First-principles data

Σ5 (001) twist grain boundary in fcc Rh; r²SCAN (remark: this method missed its lab check); specific grain boundary energy: 1.203 J/m²; excess volume divided by interface area, δV: 0.25 Å
NiSi in Pnma, No. 62, Cl_i, most stable site, Cl takes a site of Si and pushes that atom out, Cl next to 6 Ni and 3 Si, one Si atom moved from its own site to a site of Ni, host Ni displaced off the lattice sites, Cl taken from Cl2 gas; r²SCAN (remark: not checked against measurements; the small cell strains the interstitial, raising its energy); E_sol (no ZPE): 4.66 eV; heat of solution with zero-point correction: 4.68 eV
SiHOH/W(110); RPBE//rev-vdW-DF2 (remark: the same calculation in rev-vdW-DF2 missed its lab check); formation energy (gas-phase references: H2O, SiH4, H2): -2.22 eV
bare W(110) versus methylated amorphous SiO2 (a model of SiOCH), with 2.8 Si-CH3 and 1.4 OH per nm², initial uptake of bis(ethylcyclopentadienyl)ruthenium after the inhibitor (dimethylamino)trimethylsilane (100 Pa; a layer with a one-molecule gap in each cell wherever it stays, which leaves SiOCH with none), precursor at 10 Pa; transition-state theory on rev-vdW-DF2//r2SCAN+rVV10 (no better than guessing on published processes) (remark: this method missed its lab check on sticking probabilities; first steps on ideal surfaces, not a film's selectivity; one patch of a glass that a learned potential made; the limits are for a further step that takes 1 s or no time; the slab may have a lower form; this approach missed its lab check on selectivity; uptake on SiOCH may be too high; uptake on W(110) may be too high); lower bound on the uptake rate on W(110) relative to that on SiOCH at 150 °C, as log10: 19.1; upper end of the range of log10(rate on W(110) / rate on SiOCH) for uptake at 150 °C: 22.0
OH-terminated amorphous SiO2 (4.1 OH nm⁻²), band of the twist of CH2 bonded to C and N (2 modes per cell) at the reacting site after the step O-H* + O-Hf(NEtMe)3* → (O)2Hf(NEtMe)2* + HNEtMe (earlier: Hf(NEtMe)4 binds at O-H and loses NEtMe as HNEtMe), 1.5 nm² cell; GGA-PBEsol (remark: such values missed their lab check in r2SCAN+rVV10; one small patch, and a learned potential made the glass; the product may have lower forms); intensity-weighted mean harmonic frequency: 1280 cm^-1
hexagonal Pd2Si, (11-20) top surface, current along [0001], single crystal with fully diffuse surfaces; r2SCAN + a Boltzmann size-effect model (remark: not checked against measurements; its bulk resistivity comes from a calculation that missed its lab check; the phonons aren't converged); resistivity of a 5 nm wide square wire at 295 K: 44.0 μΩ-cm; resistivity of a 10 nm wide square wire at 295 K: 31.2 μΩ-cm; resistivity of a 20 nm wide square wire at 295 K: 24.5 μΩ-cm
gas-phase dissociative ionization e⁻ + SiF(OMe) → SiF + OCH3⁺ (rearranged) + 2 e⁻; PBE0-D3(BJ)//ωB97X-D3(BJ) (remark: not checked against measurements); thermochemical threshold at 0 K: 12.10 eV
wurtzite AlN in P63mc, Zn on Al's site, net spin 1 μB at charge 0 and 0 μB at charge -1; HISS (remark: such values missed their lab check); 0 K emission peak width (FWHM) for capture of a CBM electron by the 0 charge state: 0.55 eV
clean Ru(0001), C atom (bonded to H and 2 C, and to 2 Ru of the surface; one of 2 alike) of intact adsorbed (2,4-dimethylpentadienyl)(ethylcyclopentadienyl)ruthenium, coverage 0.99 per nm²; PBEsol ΔSCF on r2SCAN+rVV10 geometries (remark: not checked against measurements; partly dissociated, with a bond stretched by over 18%); core-level C 1s binding-energy shift (relative to C bonded to H, 2 C and Ru in gaseous Ru(EtCp)(dmpd), 1.43, 1.43 and 2.20 Å from its heavy neighbours, after adding the adsorbate-free surface's work function): -0.05 eV
a-Si3N4 slab terminated by NH2 (4.3 nm⁻²) and NH (4.3 nm⁻²), reaction C3H7Cl2Si* + H2 → C3H8Cl2Si + H* at a full inhibitor layer of trichloro(propyl)silane (bound by Si(nPr)Cl3 + H* → SiC3H7Cl2* + HCl; 2.6 per nm²), 1.16 nm² cell; optB88-vdW//r2SCAN+rVV10 (remark: r2SCAN+rVV10 missed its lab check on layers' densities and losses; a higher saddle may lie on the way; its edge-sharing tetrahedra may be unusually reactive; one patch of a glass that a learned potential made; the slab has a lower form); E_TS − E_IS, with the adsorbed state as initial state (IS): 2.10 eV; apparent activation energy relative to the separated reactants: 2.01 eV
WOF4 in I4, No. 79; rev-vdW-DF2 (remark: not checked against measurements; has imaginary modes); E_form (from solid W and O₂ gas and F₂ gas): -2.69 eV atom⁻¹
underdense amorphous InGaZnO4 of density 5.53 g/cm³, O atom (bonded to 3 In; to 4 In without the defect; 2.37 Å from the defect) at an O vacancy holding two H (charge +2; as one H on metal and a hydroxyl; the missing O was bonded to 3 In and 1 Ga; nearest metals Ga at 1.9 Å, In at 2.3 Å, In at 2.4 Å, In at 2.6 Å and In at 3.5 Å); r²SCAN (remark: not checked against measurements; a learned potential made the glass; includes a lasting rearrangement of the glass; without the cell's charged background, about 0.2 eV higher per unit of positive charge; with the core hole its sign may differ); initial-state oxygen 1s core-electron binding energy minus its mean value in the film without defects: 0.01 eV; O 1s binding energy shift in the initial-state approximation, relative to the same atom without the defect: 0.17 eV